CuAlS2 (Cm), (010) surface by r2SCAN+rVV10 → semi-local DFT ionization potential (IP) 5.09 eV, χ (semilocal DFT) 3.53 eV
tetragonal Tb₂Ni₂PbSb (P4̄m2) by DFT (r2SCAN) → V/N 21.9 A^3/atom